First-principles data

According to PBEsol on HSE06 geometries, the N–N complex ($\mathrm{N_{O}}$–$\mathrm{N_{O}}$) in cassiterite (tin(IV) oxide) (defect charge +1, electron spin 1/2, point symmetry ~C1) (remark: this charge is never the stable one) has a net spin on all the N atoms of 0.78 electrons, a net spin on all the O atoms of 0.16 electrons and a net spin on all the Sn atoms of 0.05 electrons.